Relaxed structures from a DFT study of In on P's site near the interface of Al2O3 on In-terminated InP(001)

They can include metastable forms and reference structures, such as a clean host or a free molecule. Learned potentials proposed many of the starting structures, and made any amorphous part.

A periodic cell (Al58H2In57O98P47), relaxed in r2SCAN:
262
Lattice="11.8136 0 0 0 11.8136 0 0.3338 0.4991 31.6408" pbc="T T T"
In 0.448 0.107 0.064
O 7.893 10.931 0.066
In 11.222 6.934 0.198
In 6.059 0.143 0.398
In 2.766 3.065 0.358
In 3.033 9.171 1.039
In 8.893 9.39 0.972
In 10.973 4.449 1.226
P 4.497 4.72 1.554
P 7.448 1.817 1.683
P 7.46 7.432 1.725
P 1.449 7.505 1.849
P 10.684 10.823 1.946
P 1.553 1.558 1.97
P 4.703 10.642 2.066
In 5.959 3.292 3.129
In 8.99 0.391 3.232
In 3.095 6.092 3.223
In 0.12 3.135 3.434
In 9.014 6.237 3.364
In 6.105 8.958 3.378
In 0.194 9.175 3.353
In 3.123 0.287 3.46
P 7.538 4.638 4.695
P 7.598 10.566 4.709
P 4.658 1.799 4.787
P 1.699 4.619 4.797
P 4.533 7.556 4.784
P 10.537 7.647 4.8
P 10.43 1.707 4.881
P 1.676 10.563 4.883
In 6.096 0.22 6.202
In 0.201 6.107 6.236
In 6.075 6.118 6.227
In 0.134 0.219 6.288
In 3.151 3.187 6.301
In 8.968 3.208 6.286
In 3.128 9.062 6.309
In 9.018 9.119 6.258
P 1.624 1.718 7.732
P 7.517 1.697 7.742
P 10.479 4.684 7.718
P 7.523 7.629 7.7
P 4.602 10.588 7.718
P 4.619 4.669 7.751
P 1.623 7.599 7.75
P 10.482 10.555 7.762
In 3.091 0.227 9.195
In 9.001 0.228 9.214
In 0.128 3.186 9.194
In 6.054 3.174 9.224
In 3.108 6.125 9.204
In 9.003 6.162 9.184
In 0.131 9.067 9.217
In 6.046 9.094 9.197
P 4.547 1.715 10.676
P 10.477 1.706 10.681
P 1.588 4.685 10.664
P 7.529 4.685 10.662
P 4.577 7.6 10.672
P 10.468 7.603 10.696
P 1.585 10.579 10.665
P 7.516 10.563 10.676
In 6.05 0.254 12.132
In 3.049 3.2 12.119
In 9.003 3.212 12.124
In 3.032 9.049 12.087
In 8.972 9.072 12.15
In 11.922 0.215 12.183
In 6.057 6.138 12.168
In 11.929 6.124 12.186
P 4.521 10.535 13.488
P 1.551 1.779 13.609
P 7.516 1.769 13.585
P 4.536 4.655 13.599
P 1.57 7.638 13.646
P 10.403 10.551 13.641
P 10.454 4.641 13.663
P 7.55 7.582 13.667
In 3.077 12.047 14.908
In 6.031 9.158 14.983
In 8.955 0.29 15.083
In 5.986 3.171 15.085
In 3.046 6.11 15.062
In 11.806 9.016 15.14
In 11.876 3.173 15.2
In 8.998 6.07 15.192
P 1.45 10.736 16.366
P 4.659 1.472 16.451
P 4.637 7.583 16.453
P 7.306 10.767 16.468
P 7.465 4.568 16.647
P 1.591 4.698 16.593
P 10.431 1.635 16.68
P 10.52 7.447 16.758
In 2.996 9.116 17.463
In 8.835 9.114 17.548
In 3.036 2.911 17.646
In 6.34 6.415 17.962
In 0.346 0.391 18.19
In 8.857 2.976 18.181
O 1.487 7.961 18.343
In 6.023 0.343 18.452
In 0.506 6.154 18.461
O 7.298 8.105 18.589
O 1.489 2.016 18.777
O 7.749 1.404 19.131
O 4.399 3.316 19.149
H 9.608 4.057 19.301
O 2.621 10.169 19.3
O 8.567 10.257 19.347
O 4.271 0.679 19.742
O 3.284 5.977 19.659
Al 1.261 9.007 19.725
O 5.576 10.239 19.78
O 0.642 4.58 19.903
Al 7.09 9.297 19.896
O 11.354 9.328 19.939
Al 4.522 4.825 19.988
O 5.996 5.829 19.956
O 11.502 11.77 20.108
Al 1.06 2.903 20.227
Al 10.045 10.658 20.309
Al 3.924 10.847 20.315
O 11.683 6.937 20.606
Al 4.318 2.23 20.73
Al 7.895 1.418 20.939
O 11.339 2.458 20.983
O 6.182 2.176 21.1
Al 3.001 6.802 21.135
O 2.205 8.332 21.078
O 2.528 2.921 21.222
O 9.459 0.448 21.314
Al 0.367 5.484 21.387
O 7.081 8.234 21.358
Al 6.116 6.719 21.529
Al 10.896 8.324 21.462
O 4.676 4.014 21.577
O 9.507 9.531 21.577
O 8.456 3.059 21.674
Al 11.3 0.794 21.788
O 3.12 10.642 21.982
Al 10.181 3.253 22.105
Al 6.613 3.671 22.103
O 2.029 5.642 22.127
O 4.453 6.902 22.126
O 7.226 11.949 22.109
O 4.204 1.167 22.322
O 10.835 4.883 22.379
O 1.166 0.899 22.529
O 6.832 5.433 22.532
Al 2.981 4.065 22.582
O 9.786 7.373 22.604
Al 8.396 8.559 22.642
O 0.266 9.057 22.63
Al 2.086 9.251 22.611
Al 5.878 1.062 22.791
Al 8.866 11.521 22.991
Al 2.783 12.133 22.975
O 10.76 11.463 23.195
O 10.884 2.302 23.426
O 6.409 2.672 23.55
Al 10.142 6.006 23.629
O 1.514 3.723 23.752
O 2.782 8.086 23.777
O 8.441 9.976 23.815
Al 0.948 2.037 23.931
O 4.044 4.732 23.872
Al 11.681 10.204 23.942
Al 3.703 6.544 23.97
O 7.515 7.688 23.978
O 8.726 1.12 24.133
Al 7.117 6.004 24.23
O 1.687 10.312 24.225
O 8.824 5.176 24.429
O 2.707 1.222 24.52
O 6.062 0.425 24.557
O 11.603 6.339 24.597
Al 7.223 1.74 24.783
O 5.209 6.829 24.843
Al 1.074 5.088 24.875
Al 10.191 1.657 25.083
Al 2.276 8.947 25.248
Al 8.056 8.945 25.236
O 11.976 1.441 25.382
Al 4.925 4.551 25.391
O 6.668 4.762 25.413
O 2.497 5.956 25.389
O 10.881 9.534 25.352
O 6.239 9.55 25.521
O 9.329 7.576 25.745
Al 8.405 4.133 25.895
Al 11.24 7.739 25.875
Al 3.628 1.375 26.032
O 10.111 3.327 26.002
Al 5.283 8.164 26.019
Al 6.008 11.227 26.023
O 4.527 2.949 26.119
O 7.723 2.499 26.231
O 1.118 8.294 26.389
O 3.607 8.715 26.359
O 9.648 0.48 26.46
O 0.951 4.261 26.459
O 4.491 11.786 26.698
O 8.45 9.754 26.811
Al 10.154 10.526 26.785
Al 0.706 0.961 26.939
O 4.372 5.308 27.002
O 12.021 11.154 27.131
Al 2.501 5.066 27.176
O 10.973 6.486 27.207
Al 9.208 6.642 27.233
O 6.425 7.47 27.229
O 2.335 1.419 27.275
Al 11.334 3.589 27.269
O 8.518 5.052 27.438
O 6.865 12.07 27.383
Al 8.336 1.3 27.58
Al 2.49 8.04 27.746
Al 4.707 3.606 27.888
O 11.514 1.971 28.023
O 1.786 6.4 28.147
Al 7.491 8.905 28.162
Al 5.433 6.322 28.253
O 10.69 9.457 28.251
O 2.978 3.76 28.392
O 4.036 7.508 28.549
O 5.894 9.729 28.521
Al 5.309 12.078 28.505
O 4.812 2.018 28.597
O 6.02 4.623 28.633
Al 11.934 6.152 28.622
O 8.703 7.536 28.602
Al 0.353 10.298 28.639
O 8.408 2.676 28.766
O 1.916 9.463 28.849
Al 3.016 1.836 28.916
Al 7.74 4.255 28.886
O 11.63 4.408 28.887
O 9.181 12.133 28.993
O 3.607 11.875 29.291
Al 10.706 1.077 29.356
Al 9.854 8.55 29.539
Al 5.064 8.567 29.528
O 8.297 9.604 29.646
O 11.277 7.234 29.775
O 11.84 11.596 29.813
O 6.042 7.129 29.904
Al 2.913 10.47 29.981
Al 7.992 11.27 29.965
O 6.378 12.029 30.003
O 1.761 2.075 30.17
Al 0.525 3.357 30.179
O 7.964 4.837 30.567
O 10.957 2.246 30.683
O 4.101 9.367 30.707
H 4.346 2.816 31.017
O 10.397 9.017 31.187
O 1.156 4.417 31.451
O 2.102 10.843 31.486
In 9.315 3.544 31.622
In 6.699 6.184 31.602

A periodic cell (Al58H2In57O98P47, charge +4), relaxed in r2SCAN:
262
Lattice="11.8136 0 0 0 11.8136 0 0.3338 0.4991 31.6408" pbc="T T T"
H 4.301 1.575 -0.001
O 7.733 10.921 0.146
In 2.805 2.827 0.246
In 0.343 11.733 0.155
In 5.766 0.225 0.356
In 8.812 9.346 0.88
In 3.055 8.975 1.084
P 4.491 4.573 1.32
In 11.566 4.87 1.317
P 7.477 1.759 1.573
P 7.452 7.375 1.655
P 1.304 7.313 1.807
P 1.523 1.426 1.898
P 10.605 10.702 1.96
P 4.628 10.546 2.065
In 5.948 3.233 3.016
In 3.214 5.864 3.142
In 8.912 0.306 3.184
In 6.082 8.894 3.357
In 0.085 9.071 3.393
In 3.074 0.157 3.499
In 8.807 6.232 3.451
In 0.234 2.819 3.568
P 4.636 1.739 4.678
P 7.432 4.543 4.67
P 1.638 4.573 4.692
P 4.472 7.465 4.682
P 7.545 10.51 4.665
P 10.311 1.632 4.848
P 10.451 7.545 4.791
P 1.595 10.457 4.86
In 6.039 0.166 6.189
In 5.993 6.052 6.231
In 0.074 0.135 6.306
In 3.129 3.099 6.258
In 8.892 3.165 6.316
In 0.133 6.038 6.258
In 3.076 8.967 6.297
In 8.949 9.072 6.27
P 7.455 1.63 7.713
P 1.581 1.66 7.667
P 4.538 4.604 7.709
P 10.429 4.613 7.698
P 1.575 7.521 7.718
P 7.454 7.566 7.659
P 4.551 10.513 7.657
P 10.416 10.496 7.744
In 3.052 0.164 9.176
In 8.945 0.181 9.231
In 0.096 3.12 9.2
In 5.997 3.12 9.222
In 3.056 6.065 9.222
In 8.95 6.114 9.184
In 5.995 9.043 9.197
In 11.904 9.01 9.219
P 4.497 1.657 10.643
P 1.542 4.624 10.646
P 7.479 4.633 10.628
P 4.534 7.548 10.647
P 1.547 10.529 10.63
P 10.439 1.651 10.657
P 10.422 7.552 10.666
P 7.466 10.508 10.655
In 6.012 0.212 12.132
In 3.016 3.15 12.122
In 8.967 3.171 12.118
In 3 9.011 12.087
In 8.937 9.028 12.149
In 6.024 6.095 12.17
In 11.891 6.081 12.186
In 11.894 11.982 12.185
P 4.491 10.497 13.474
P 1.52 1.734 13.594
P 7.483 1.727 13.565
P 4.508 4.609 13.58
P 10.42 4.598 13.643
P 1.539 7.597 13.623
P 10.374 10.507 13.62
P 7.519 7.54 13.65
In 3.058 12.016 14.911
In 6.012 9.13 14.982
In 8.935 0.256 15.074
In 5.965 3.138 15.087
In 3.029 6.08 15.053
In 11.787 8.986 15.136
In 11.854 3.142 15.195
In 8.975 6.033 15.189
P 4.619 7.553 16.44
P 1.433 10.704 16.355
P 4.639 1.442 16.452
P 7.289 10.743 16.46
P 7.445 4.539 16.641
P 1.578 4.665 16.578
P 10.412 1.604 16.665
P 10.499 7.419 16.744
In 2.989 9.095 17.46
In 8.822 9.095 17.544
In 3.035 2.898 17.656
In 6.335 6.402 17.954
In 0.353 0.385 18.169
In 8.844 2.95 18.172
O 1.482 7.941 18.343
In 0.491 6.142 18.428
In 6.016 0.331 18.458
O 7.28 8.094 18.588
O 1.48 2.012 18.786
O 7.729 1.398 19.156
O 4.403 3.311 19.159
H 9.612 4.013 19.299
O 2.614 10.164 19.291
O 8.559 10.244 19.347
O 3.31 5.986 19.658
Al 1.256 8.99 19.721
O 4.275 0.684 19.769
O 5.572 10.242 19.783
O 0.645 4.595 19.9
Al 7.079 9.292 19.887
O 11.353 9.342 19.937
Al 4.537 4.826 19.983
O 6.017 5.822 19.962
O 11.482 11.783 20.088
Al 1.063 2.918 20.227
Al 10.036 10.657 20.292
Al 3.913 10.847 20.307
O 11.709 6.971 20.62
Al 4.316 2.238 20.738
Al 7.894 1.436 20.959
O 11.355 2.471 21.027
O 6.184 2.191 21.145
Al 3.024 6.819 21.122
O 2.227 8.348 21.081
O 2.528 2.94 21.229
O 9.459 0.468 21.336
Al 0.395 5.512 21.376
O 7.096 8.248 21.37
Al 6.134 6.73 21.516
Al 10.91 8.35 21.465
O 4.685 4.04 21.588
O 9.527 9.566 21.599
Al 11.308 0.781 21.739
O 8.459 3.083 21.696
O 3.115 10.678 21.984
Al 10.185 3.289 22.11
Al 6.631 3.701 22.11
O 2.054 5.669 22.14
O 4.473 6.921 22.136
O 7.242 12.006 22.193
O 4.2 1.219 22.364
O 10.864 4.916 22.378
O 6.854 5.462 22.547
O 1.153 0.929 22.551
Al 3.007 4.086 22.572
O 9.802 7.409 22.63
Al 8.41 8.593 22.644
O 0.283 9.097 22.632
Al 2.105 9.275 22.599
Al 5.877 1.129 22.815
Al 8.879 11.568 23.021
Al 2.781 12.165 22.986
O 10.77 11.531 23.233
O 10.853 2.416 23.5
O 6.436 2.734 23.594
Al 10.182 6.03 23.617
O 1.54 3.757 23.765
O 2.808 8.118 23.786
O 8.465 10.013 23.838
Al 0.901 2.103 23.899
O 4.053 4.757 23.889
Al 3.743 6.576 23.928
Al 11.704 10.251 23.926
O 7.533 7.726 24.009
Al 7.161 6.032 24.224
O 1.702 10.344 24.238
O 8.729 1.124 24.256
O 8.869 5.216 24.454
O 6.024 0.514 24.634
O 2.72 1.216 24.558
O 11.624 6.372 24.629
Al 7.22 1.802 24.839
Al 1.115 5.131 24.863
O 5.226 6.839 24.859
Al 10.206 1.727 25.111
Al 2.304 8.987 25.239
Al 8.079 8.981 25.233
O 11.983 1.539 25.399
Al 4.961 4.6 25.385
O 6.708 4.81 25.445
O 2.525 5.997 25.424
O 10.913 9.581 25.357
O 6.263 9.596 25.553
O 9.363 7.636 25.77
Al 8.428 4.188 25.9
Al 11.274 7.777 25.865
Al 3.696 1.4 26.007
Al 5.31 8.194 25.991
O 10.106 3.36 26.101
Al 6.034 11.268 26.052
O 4.583 2.984 26.153
O 7.732 2.554 26.322
O 1.151 8.347 26.415
O 3.636 8.746 26.372
O 0.983 4.31 26.468
O 9.703 0.54 26.606
Al 10.164 10.555 26.74
O 8.469 9.797 26.826
O 4.53 11.824 26.788
Al 0.796 1.028 26.89
O 4.406 5.34 27.024
O 0.295 11.223 27.07
Al 2.529 5.105 27.155
Al 9.248 6.715 27.244
O 2.408 1.458 27.283
Al 11.392 3.644 27.274
O 11.007 6.584 27.273
O 6.432 7.533 27.259
O 8.549 5.124 27.446
O 6.905 12.094 27.438
Al 8.341 1.335 27.613
Al 2.528 8.03 27.704
Al 4.73 3.641 27.896
O 11.658 2.038 28.068
O 1.827 6.42 28.171
Al 5.422 6.372 28.245
Al 7.494 8.959 28.16
O 10.727 9.551 28.238
O 3 3.799 28.411
Al 0.425 10.349 28.524
Al 5.311 12.11 28.517
O 4.048 7.55 28.589
O 8.745 7.587 28.639
O 5.912 9.789 28.589
O 4.823 2.065 28.682
O 6.016 4.688 28.697
Al 11.981 6.215 28.66
Al 3.035 1.885 28.9
O 8.322 2.774 28.904
Al 7.74 4.436 28.857
O 11.629 4.473 28.913
O 1.893 9.412 28.915
O 9.184 0.497 29.193
Al 10.825 1.078 29.304
O 3.561 11.903 29.393
Al 9.872 8.657 29.514
Al 5.1 8.589 29.551
O 8.327 9.676 29.649
O 11.981 11.643 29.775
O 6.085 7.159 29.913
O 11.428 7.327 29.88
Al 2.919 10.443 29.997
Al 7.955 11.316 30.029
O 6.368 12.095 29.999
Al 0.547 3.417 30.17
O 1.911 2.228 30.284
O 8.121 4.847 30.571
O 10.947 2.309 30.656
O 4.109 9.365 30.746
In 8.835 2.841 30.972
O 10.505 9.291 31.071
In 0.568 8.524 31.271
O 1.192 4.494 31.427
O 1.861 10.441 31.471
In 6.784 6.164 31.55

A periodic cell (Al58H2In57O98P47, charge +3, net moment 1 μB), relaxed in r2SCAN:
262
Lattice="11.8136 0 0 0 11.8136 0 0.3338 0.4991 31.6408" pbc="T T T"
H 4.384 1.468 0.031
O 7.775 10.915 0.122
In 2.941 2.623 0.341
In 0.233 11.529 0.274
In 5.84 0.135 0.426
In 8.735 9.269 0.869
In 3.042 8.946 1.076
P 4.474 4.512 1.336
In 11.052 4.848 1.492
P 7.502 1.741 1.606
P 7.349 7.353 1.674
P 1.474 1.314 1.872
P 1.343 7.291 1.89
P 4.621 10.496 2.092
P 10.519 10.56 2.051
In 5.976 3.221 3.053
In 8.917 0.283 3.248
In 3.159 5.779 3.168
In 8.988 6.103 3.192
In 0.132 2.875 3.405
In 6.051 8.838 3.397
In 3.056 0.13 3.492
In 0.103 9.001 3.477
P 7.509 4.571 4.612
P 4.632 1.704 4.677
P 1.63 4.468 4.72
P 4.45 7.392 4.698
P 7.526 10.465 4.685
P 10.415 7.47 4.79
P 10.367 1.594 4.857
P 1.611 10.432 4.891
In 6.032 0.133 6.19
In 0.137 5.983 6.228
In 6.039 6.006 6.194
In 0.082 0.111 6.317
In 3.135 3.065 6.267
In 8.903 3.134 6.259
In 3.083 8.916 6.304
In 8.959 9.016 6.256
P 1.595 1.624 7.69
P 7.467 1.609 7.694
P 4.573 4.572 7.698
P 10.43 4.568 7.691
P 1.567 7.473 7.713
P 7.459 7.53 7.663
P 4.552 10.475 7.666
P 10.42 10.452 7.74
In 8.953 0.151 9.205
In 0.1 3.092 9.191
In 6.015 3.09 9.209
In 3.075 6.028 9.195
In 8.962 6.076 9.168
In 6.005 9.009 9.191
In 11.908 8.972 9.207
In 3.059 11.942 9.181
P 4.511 1.631 10.641
P 1.554 4.599 10.638
P 7.489 4.604 10.629
P 4.537 7.516 10.643
P 1.549 10.492 10.631
P 7.475 10.485 10.648
P 10.441 1.621 10.653
P 10.427 7.518 10.664
In 3.026 3.127 12.108
In 8.977 3.144 12.11
In 3.008 8.982 12.08
In 8.945 9.004 12.135
In 6.023 12.002 12.123
In 6.032 6.069 12.158
In 11.904 6.056 12.175
In 11.899 11.956 12.172
P 4.496 10.475 13.47
P 1.526 1.713 13.586
P 7.49 1.707 13.565
P 4.514 4.588 13.577
P 10.429 4.577 13.639
P 7.524 7.521 13.644
P 1.545 7.574 13.624
P 10.378 10.485 13.615
In 3.065 12 14.901
In 3.039 6.062 15.047
In 6.021 9.112 14.973
In 5.973 3.121 15.081
In 11.794 8.969 15.128
In 8.944 12.05 15.066
In 11.863 3.122 15.186
In 8.982 6.017 15.177
P 1.435 10.696 16.349
P 4.625 7.541 16.438
P 4.64 1.43 16.451
P 7.292 10.731 16.455
P 7.45 4.529 16.638
P 1.585 4.649 16.572
P 10.416 1.589 16.663
P 10.5 7.407 16.74
In 2.997 9.091 17.451
In 8.829 9.089 17.541
In 3.043 2.89 17.659
In 6.344 6.397 17.95
In 0.362 0.38 18.167
In 8.848 2.941 18.165
O 1.486 7.938 18.332
In 0.498 6.137 18.41
In 6.018 0.33 18.453
O 7.287 8.091 18.589
O 1.481 2.012 18.791
O 7.721 1.403 19.16
O 4.409 3.313 19.161
H 9.619 3.998 19.297
O 2.615 10.168 19.28
O 8.559 10.252 19.339
O 3.313 5.989 19.65
Al 1.254 8.99 19.706
O 4.278 0.691 19.772
O 5.572 10.246 19.774
O 0.643 4.602 19.895
Al 7.082 9.296 19.881
O 11.353 9.354 19.921
Al 4.541 4.83 19.982
O 6.022 5.825 19.96
O 11.482 11.794 20.089
Al 1.065 2.925 20.228
Al 10.033 10.672 20.286
Al 3.911 10.854 20.3
O 11.715 6.986 20.613
Al 4.318 2.242 20.746
Al 7.885 1.45 20.964
O 11.357 2.483 21.031
Al 3.024 6.825 21.114
O 2.228 8.355 21.066
O 6.18 2.204 21.154
O 2.532 2.951 21.225
O 9.453 0.483 21.33
Al 0.393 5.524 21.367
O 7.098 8.26 21.367
Al 6.138 6.74 21.512
Al 10.912 8.365 21.455
O 4.686 4.051 21.59
O 9.53 9.577 21.586
Al 11.311 0.793 21.737
O 8.456 3.097 21.701
O 3.115 10.689 21.971
Al 10.183 3.302 22.114
Al 6.628 3.715 22.119
O 2.053 5.676 22.129
O 4.474 6.928 22.122
O 7.237 12.024 22.205
O 4.196 1.223 22.375
O 10.861 4.932 22.369
O 1.158 0.945 22.555
Al 3.009 4.1 22.57
O 6.855 5.479 22.551
O 9.804 7.425 22.614
Al 8.416 8.614 22.642
O 0.286 9.118 22.622
Al 2.107 9.287 22.58
Al 5.871 1.138 22.838
Al 8.88 11.596 23.024
Al 2.777 12.161 23.006
O 10.773 11.55 23.219
O 10.856 2.44 23.506
O 6.427 2.748 23.604
Al 10.182 6.052 23.609
O 1.547 3.771 23.76
O 2.817 8.137 23.762
O 8.479 10.037 23.829
Al 0.896 2.121 23.899
O 4.064 4.771 23.885
Al 3.754 6.595 23.929
Al 11.712 10.276 23.918
O 7.549 7.758 24.009
O 8.733 1.156 24.247
Al 7.151 6.07 24.229
O 1.718 10.372 24.213
O 8.873 5.247 24.454
O 2.731 1.219 24.577
O 11.63 6.401 24.604
O 6.027 0.53 24.665
Al 7.224 1.82 24.849
Al 1.113 5.155 24.847
O 5.255 6.886 24.819
Al 10.206 1.751 25.124
Al 2.32 9.009 25.215
Al 8.093 9.017 25.236
O 11.988 1.541 25.394
Al 4.983 4.578 25.366
O 6.72 4.827 25.434
O 2.528 6.029 25.388
O 10.926 9.617 25.354
O 6.278 9.637 25.558
O 9.377 7.67 25.762
Al 8.444 4.212 25.898
Al 11.286 7.807 25.851
Al 3.691 1.416 26.034
Al 5.332 8.224 25.975
O 4.617 2.98 26.149
O 10.123 3.387 26.101
Al 6.036 11.296 26.105
O 7.748 2.579 26.32
O 3.654 8.774 26.339
O 1.164 8.374 26.381
O 0.985 4.347 26.45
O 9.695 0.565 26.59
O 8.486 9.828 26.828
Al 10.185 10.589 26.753
O 4.527 11.857 26.839
Al 0.793 1.052 26.899
O 4.434 5.378 26.969
Al 2.546 5.157 27.117
O 0.286 11.253 27.097
O 11.022 6.603 27.244
Al 9.264 6.737 27.23
O 6.462 7.549 27.23
O 2.4 1.503 27.303
Al 11.412 3.666 27.284
O 8.56 5.147 27.444
O 6.899 12.143 27.476
Al 8.352 1.365 27.623
Al 2.541 8.088 27.69
Al 4.746 3.685 27.874
O 11.643 2.05 28.057
O 1.843 6.466 28.14
Al 5.438 6.404 28.217
Al 7.521 8.97 28.162
O 3.021 3.862 28.327
O 10.738 9.59 28.251
Al 11.999 6.238 28.631
O 4.065 7.583 28.555
O 8.767 7.604 28.63
O 5.946 9.787 28.585
Al 0.437 10.38 28.557
Al 5.283 12.198 28.568
O 4.802 2.137 28.721
O 6.027 4.724 28.67
O 1.947 9.486 28.843
Al 2.994 2.023 28.916
O 8.302 2.793 28.906
Al 7.746 4.462 28.858
O 11.637 4.505 28.903
O 9.199 0.519 29.181
Al 10.839 1.121 29.331
Al 5.105 8.613 29.544
Al 9.903 8.664 29.514
O 3.513 11.995 29.461
O 8.355 9.69 29.646
O 11.444 7.391 29.806
O 11.992 11.681 29.815
O 6.08 7.17 29.9
Al 2.905 10.481 30.007
Al 7.962 11.331 30.002
O 6.366 12.107 30.026
O 1.944 2.532 30.316
Al 0.436 3.547 30.314
O 8.097 4.856 30.581
O 10.89 2.348 30.656
O 4.12 9.407 30.732
In 8.796 2.844 30.984
O 10.495 9.244 31.113
In 0.493 8.342 31.404
O 1.818 10.342 31.463
O 0.682 4.693 31.588
In 6.735 6.163 31.554
